First-principles data

DFT (r2SCAN) gives Bi4PO4Br [C2/m] a me* of 0.19 m_e.